{"compound": "Cu3Sn", "system": "(0001) film, thickness: approx. 8 Å", "method": "DFT-PBE", "workfunction [eV]": 4.5}